DFT results

one N atom on suspended monolayer hexagonal BN with a single B vacancy, its 3 rim atoms substituted with O
functional: HSE06-D3(BJ) on r²SCAN+rVV10 geometries
remark: r2SCAN+rVV10 missed the one such barrier measured; a trap on the path costs more to leave; the highest hop lies on one face, not in the crossing; the atom probably desorbs more easily than it passes; the top is a crossing of two spin states, not a saddle; changing places with one of the sheet's atoms may be far easier; partly strain, at r2SCAN+rVV10's lattice constant
activation energy for crossing the sheet from the site where it lands: 1.08 eV

gallium(III) phosphide, Sb incorporated on the Ga sublattice (Sb_{Ga}), net spin 0 μB at charge 0 and 1 μB at charge -1
functional: HISS
remark: such barriers missed their lab check, and real ones can be far lower
classical electron-capture energy barrier from the crossing of the configuration-coordinate curves, initial charge 0: 0.05 eV

GaAlAs2 (P-4m2) containing 1.4×10²¹ S atoms/cm³ in place of 6.25% of the As atoms, ordered alloy, periodic array of neutral dopants, at the undoped r2SCAN lattice, no spin-orbit coupling
functional: LAK on r²SCAN geometries
remark: not checked against measurements
CBM-referenced Gamma-valley energy of the dopant-free host: 0.142 eV
change with doping in the energy of the zone-centre valley relative to the conduction band edge: -0.135 eV
energy of the conduction-band valley at fractional position 0.94 along the Γ→M line relative to the conduction-band minimum, undoped host: 0.247 eV
change on doping of the conduction-band valley energy at 0.94 from Γ to M relative to EC: 0.067 eV

gas-phase ligand exchange between Ti(CH3)3I and Al(CH3)3 to form Ti(CH3)4 and Al(CH3)2I
functional: collision-limit rate theory on ωB97M-V//ωB97X-D3(BJ)
remark: not checked against measurements; no saddle was found, and the real rate may be far lower
common logarithm of an upper bound on the second-order rate coefficient in cm³ molecule⁻¹ s⁻¹ at 100 °C in the infinite-pressure limit: -13.2
common logarithm of an upper bound on the second-order rate coefficient in cm³ molecule⁻¹ s⁻¹ at 200 °C in the infinite-pressure limit: -12.3
common logarithm of an upper bound on the second-order rate coefficient in cm³ molecule⁻¹ s⁻¹ at 300 °C in the infinite-pressure limit: -11.8
common logarithm of an upper bound on the second-order rate coefficient in cm³ molecule⁻¹ s⁻¹ at 400 °C in the infinite-pressure limit: -11.4

Ru(0001), with a full layer of H in fcc hollows, N atom (in C16H40N4Ta, which has no bond to the surface; bonded to C and Ta) of reacted Ta(NtBu)(NEt2)3 (turned into C16H40N4Ta (with H from the slab, with no bond to the surface)), coverage 0.63 per nm²
functional: r²SCAN on r²SCAN+rVV10 geometries
remark: other products may be lower; the hole is probably overscreened in this small cell; a charge-transfer final state, so the main line may lie higher
Bader charge on N in the core-hole state, including the charge of the hole: -1.16 e
number of electrons gained by the adsorbate on core-hole formation from Bader analysis, which overestimates the charge transfer: 0.56

diamond (carbon), Be–N complex (Be_{C}–N_{C}), in its lowest form at each charge
functional: HSE06
lowest principal value of the force dipole tensor at defect charge q = 0 (positive when it dilates the crystal): 3.7 eV
P2 (q = 0), elastic dipole tensor eigenvalue with P1 ≤ P2 ≤ P3 (positive for expansion): 11.8 eV
P1 in the 0 charge state (elastic dipole principal values ordered P1 ≥ P2 ≥ P3, positive for dilatation of the crystal): 12.5 eV

amorphous In-Ga oxide (In:Ga = 1:1), O atom (neighbours Ga at 1.83 Å (which has 4 O), Ga at 1.86 Å (5 O), In at 2.16 Å (6 O)), defect-free, quenched sample 6, 1 eV broadening, energy scale calibrated to ZnO's measured peak
functional: r²SCAN with a full core hole
remark: such values missed their lab check; a learned potential made the glass
X-ray absorption onset E_onset at the O K edge (0.25 Mb criterion): 532.77 eV
centroid energy of the O K-edge absorption spectrum between 528 and 548 eV: 538.58 eV
location of the 1st of 3 maxima in the O K-edge absorption cross-section: 534.8 eV
O K-edge photoabsorption peak location (no. 2 of 3): 536.8 eV
energy position of peak 3 of 3 in the O K-edge absorption spectrum: 540.1 eV

cubic rhodium aluminide (#221), Li diffusion by exchange with a vacancy, on Al's site, paired with a vacancy of Al
functional: PBEsol on r²SCAN geometries
remark: not checked against measurements; activation energies built on it missed their lab check
migration barrier in all three dimensions: 2.22 eV
maximum saddle-point energy of the dopant-moving jumps, with the lowest dopant–vacancy pair as zero: 1.74 eV

single Ti adatom on clean RuAl(110)
functional: transition-state theory on rev-vdW-DF2
remark: the same calculation in r2SCAN+rVV10 missed its lab check on barriers
Γ_hop per path in the second easiest direction at 25 °C: 1.5e-09 s⁻¹
Γ_hop per path in the second easiest direction at 100 °C: 3.2e-05 s⁻¹
Γ_hop per path in the second easiest direction at 250 °C: 2.8 s⁻¹
Γ_hop per path in the second easiest direction at 400 °C: 1500 s⁻¹

product adduct in the gas-phase ligand-exchange reaction of In(C2H5)F2 with Zn(C2H5)2 to give In(C2H5)2F and Zn(C2H5)F, singlet
functional: PW6B95-D3(BJ)//ωB97X-D3(BJ)
remark: not checked against measurements
relative enthalpy at 298 K (vs. separated reactants): -196.3 kJ/mol

elementary step Co(CH2CHCH2)(CO)3* + H* → Co(CO)3* + CH3CHCH2* on Co/Si-terminated CoSi2(110)
functional: r²SCAN+rVV10//rev-vdW-DF2
remark: the same calculation in rev-vdW-DF2 missed its lab check; an adsorbed state has a lower form, perhaps behind a barrier; the path may rise further; only an estimate, as no saddle converged
activation barrier with respect to the separately adsorbed reactants: 0.33 eV

aqueous [Hg(CH2N5)(OH)(H2O)], T-shaped, singlet, ligand bound by 1 ring N; ligand, in any protonation state: 5-aminotetrazolate
functional: B3LYP-D4/C-PCM with no outer waters
largest harmonic wavenumber: 3845 cm⁻¹

In-Zn-O in the amorphous phase (In:Zn at. ratio 5:1), O atom (bonded to 3 In; 3.75 Å from the defect) at an O vacancy holding two H (charge +2; as one H on metal and a hydroxyl; the missing O was bonded to 3 In; nearest metals In at 1.9 Å, In at 2.2 Å, In at 2.7 Å, In at 3.1 Å and In at 3.3 Å)
functional: LAK on r²SCAN geometries
remark: such values missed their lab check; a learned potential made the glass
¹⁷O quadrupole coupling C_Q (eQV_zz/h): 4.39 MHz

WO2Cl2* + Si* → WO2Cl* + SiCl* on tetragonal WSi2(112) (Si termination, precovered with 14.5 Si per nm²), 1.24 nm² cell
functional: harmonic transition-state theory on rev-vdW-DF2
remark: this method missed its lab check on clean surfaces' barriers; the surface itself rearranges; the search may have missed a lower arrangement of the layer; only an estimate, as no saddle converged; may be too fast, as any rise to the separated fragments isn't counted
log10 of the forward rate coefficient in s⁻¹ per surface site at 200 °C, for unit coverages of the reactants: 3.9
log10 of the forward rate coefficient in s⁻¹ per surface site at 300 °C, for unit coverages of the reactants: 5.3
log10 of the forward rate coefficient in s⁻¹ per surface site at 400 °C, for unit coverages of the reactants: 6.3

gas-phase dissociative ionization e⁻ + Sc(NEtMe)2(OH) → Sc(NEtMe)2⁺ (rearranged) + OH + 2 e⁻
functional: ωB97M-V//ωB97X-D3(BJ)
remark: not checked against measurements
0 K thermochemical threshold energy: 10.38 eV

Ga-Zn-O in the amorphous phase (Ga:Zn at. ratio 2:1), Ga atom (bonded to 4 O; 3.93 Å from the defect) at an O vacancy holding one H (charge +1; as H on metal; the missing O was bonded to 2 Ga and 2 Zn; nearest metals Zn at 1.9 Å, Ga at 1.9 Å, Zn at 2.4 Å, Ga at 2.4 Å and Zn at 3.4 Å)
functional: LAK on r²SCAN geometries
remark: such values missed their lab check; a learned potential made the glass; the sign means little, as η is near 1
⁷¹Ga quadrupole coupling constant (C_Q): 13.4 MHz

the reaction AlF* → Al* + F* on Rh(100)
functional: harmonic transition-state theory on optB88-vdW//rev-vdW-DF2
remark: the same calculation in rev-vdW-DF2 missed its lab check on barriers
log10(kf/s⁻¹) at 200 °C: -9.2
log10(kf/s⁻¹) at 300 °C: -5.4
log10(kf/s⁻¹) at 400 °C: -2.8
common logarithm of the rate constant of the back reaction in s⁻¹ per site, at 300 °C and unit coverages: 9.5
reactive sticking coefficient at 300 °C (log10): 0.0

zinc-blende ZnS (#216), S vacancy defect (Vac_{S}), net spin 1 μB at charge -1 and 0 μB at charge -2
functional: HISS + one-dimensional multiphonon theory with HSE06 coupling
remark: other routes probably dominate; such values missed their lab check badly, and real capture can be far faster
electron capture cross-section σn at 300 K via direct multiphonon emission, defect charge q = -1 before capture: 7.3e-20 cm²

monoclinic P21/c Hf0.5Zr0.5O2 co-doped with Y (6.25%) and P (6.25%) on the cation sublattice, stress-free, one quasi-random Hf14Zr14Y2P2O64 cell
functional: r²SCAN+rVV10
average QTAIM atomic charge of Y: 2.24 e
average QTAIM atomic charge of Hf: 2.72 e
average QTAIM atomic charge of Zr: 2.68 e
average QTAIM atomic charge of P: 3.86 e
average QTAIM atomic charge of O: -1.37 e

atomistic model 2 of SiO2 on the (111) surface of silicon, Si atom (bonded to 3 Si at 2.36 to 2.37 Å; 0.0 Å from the defect's centre; 0.6 Å into the Si from the interface) at a Si dangling bond (backed by three Si, a centre of the Pb family) (charge -1; 0.6 Å into the Si from the interface) in a stack
functional: PBEsol ΔSCF on HSE06 geometries
remark: atoms' shifts narrowly missed their lab check; one small model of the interface; the frozen core made Si's shifts 12% too large in test molecules
Si 2p binding energy shift with respect to the same atom without the defect: -1.28 eV
Si 2p chemical shift due to initial-state effects, relative to the same atom in the defect-free system: -1.02 eV
final-state (screening) contribution to the Si 2p binding energy shift relative to the same atom in the defect-free structure: -0.26 eV

bare GaAs(110), reaction NH3 → NH2* + H* (dissociative adsorption), 1.35 nm² cell
functional: transition-state theory on rev-vdW-DF2//r²SCAN+rVV10
remark: r2SCAN+rVV10 missed its lab check on barriers
log₁₀ of the rate of crossing the barrier from the gas, per free site, in s⁻¹, at p = 1 Torr and T = 300 °C: -4.0
log₁₀ of the rate of crossing the barrier from the gas, per free site, in s⁻¹, at p = 1 Torr and T = 400 °C: -3.0
log10 of the surface reaction rate constant in s⁻¹, starting from the adsorbed state, at 100 °C: -11.0
log10 of the surface reaction rate constant in s⁻¹, starting from the adsorbed state, at 200 °C: -5.9
log10 of the surface reaction rate constant in s⁻¹, starting from the adsorbed state, at 300 °C: -2.5
log10 of the surface reaction rate constant in s⁻¹, starting from the adsorbed state, at 400 °C: -0.1

gaseous SbH2(NEt2), name: (diethylamido)dihydridoantimony
functional: ωB97M-V//ωB97X-D3(BJ)
remark: the ion is at best metastable
energy change of the cation on relaxation from the neutral geometry: -0.62 eV

cubic tantalum metal (#229), interstitial Br (Br_{i}) diffusion, at the highest saddle for diffusion in three dimensions, Br next to 8 Ta
functional: r2SCAN
minimum Br-Ta distance: 2.40 Å
d(Br–nearest ideal Ta site): 1.85 Å
Br jump distance: 1.65 Å

GaN (P63mc), Ca on Ga's site at the perfect basal screw dislocation, Burgers vector 1/3⟨11-20⟩, line along ⟨11-20⟩, core structure: shuffle set, in the middle of a six-membered ring, one defect per 12.7 Å of line
functional: HSE06 on r²SCAN geometries
remark: not checked against measurements
equilibrium charge state q at the dislocation core for EF = E_VBM + Eg/2: -1 e
most stable charge state in the bulk with the Fermi level at mid-gap: -1 e
core-site defect level (0/-1) above bulk Ev: 0.54 eV
bulk defect level (0/-1) above Ev: 0.31 eV

the aqueous cleavage of the Si-O bond of Si(OSiH3)(OH)F-OSiH3 (a cluster model of SiO2) by HF2⁻ with NH4⁺, 3 further explicit waters, etchant at 1 mol/L, its parts already together, associative path
functional: ωB97M-V/SMD//B3LYP-D4
remark: this method missed its lab check; the vibrations don't confirm a saddle
electronic energy of the hydrogen-transfer transition state (TS2) referenced to the infinitely separated reactants: -41.2 kJ/mol

Ir(cyclo[CCH2CH2CHCHCH2CH2CH])* → Ir* + cyclo[CCH2CH2CHCHCH2CH2CH]* on the Ir(111) surface bearing 3.9 N per nm², 1.03 nm² cell
functional: optB88-vdW//rev-vdW-DF2
remark: the same calculation in rev-vdW-DF2 missed its lab check on clean surfaces' barriers; a lower path may have been missed; DFT didn't follow the whole path; the saddle is mainly another motion than the bond's breaking
forward barrier Ea,fwd, referenced to the adsorbed reactant: 2.89 eV

the aqueous reaction S(O)2(OH)(OOH) + GeH3(GeH3) → H2SO4 + GeH2(OH)(GeH3), undissociated molecules at 1 mol/L in pure water, no explicit solvent
functional: ωB97M-V/C-PCM//B3LYP-D4
remark: checked against only a few measurements
ΔG at 25 °C: -366.4 kJ/mol

alpha-aluminum oxide (#167), F–N complex (F_{O}–N_{O}), charge +1, spin 1/2, about C1 symmetry, nucleus: Al with 5 O at 1.82 to 2.03 Å and 1 N at 2.10 Å, 2.1 Å from the atom with the most spin
functional: PBEsol on HSE06 geometries
e²qQ/h of ²⁷Al: 3.33 MHz
integrated spin magnetization in the atom's Voronoi volume: 0.018 electrons

monoclinic ZrO2 (P21/c), Cl on O's site next to interstitial F, charge -1, spin 1/2, on the O site with 3 Zr at a mean 2.09 Å, about C1 symmetry, nucleus: O with 4 Zr at 2.12 to 2.27 Å, 2.12 Å from the atom with the most spin
functional: HSE06
¹⁷O hyperfine coupling (Axx + Ayy + Azz)/3: 1.28 MHz
¹⁷O dipolar hyperfine coupling T (A∥ = a_iso + 2T): -6.29 MHz
¹⁷O quadrupole coupling constant: -0.46 MHz
quadrupolar asymmetry parameter ηQ: 0.63
integrated spin magnetization in the atom's Voronoi volume: 0.065 electrons
p-orbital spin population in the atom's PAW sphere: 0.015 electrons

clean Ge(001) 2×1, reaction AsH2C(CH3)3(g) → AsHC(CH3)3* + H* (dissociative adsorption; AsHC(CH3)3 goes to the Ge atom and H to the Sn atom) at the two atoms of one dimer (bare Ge and bare Sn), 2.56 nm² cell
functional: r²SCAN+rVV10
remark: this method missed its lab check on barriers
surface reaction barrier from the adsorbed reactant, E_act: 0.90 eV
apparent activation energy (TS relative to the separated reactants): -0.46 eV
reverse activation energy: 1.02 eV

aluminum nitride, Si–Zn complex (Si_{Al}–Zn_{Al}), charge +1, spin 1/2, about C1 symmetry, nucleus: Si with 4 N at 1.74 to 1.79 Å, part of the defect, 3.76 Å from the atom with the most spin
functional: r²SCAN on HSE06 geometries
remark: the isotropic part lacks core polarization
isotropic part of the ²⁹Si hyperfine tensor: 1.62 MHz
²⁹Si anisotropic hyperfine parameter b (with A∥ = a + 2b): -0.21 MHz

polar orthorhombic (Pca21) Hf0.5Zr0.5O2 with Ho on 6.25% of the cation sites and compensating vacancies on 1.56% of the O sites, stress-free, one quasi-random Hf15Zr15Ho2O63 cell, lowest unconstrained path found for polarization reversal in 32 formula units
functional: HSE06 on r²SCAN+rVV10 geometries
remark: not checked against measurements
ΔEsw (switching barrier): 39.4 meV per formula unit